{"compound": "BaN₂Ti", "space_group": "P4/nmm", "method": "r²SCAN+rVV10", "density [g/cm^3]": 5.61, "ΔE vs. competing phases [meV atom⁻¹]": -118, "cohesive energy [eV per atom]": 5.78}
{"compound": "EuIn₁₄Se₁₆SiTe₈", "space_group": "P1", "method": "r²SCAN+rVV10", "density [g/cm^3]": 5.06, "cohesive energy [eV per atom]": 3.30}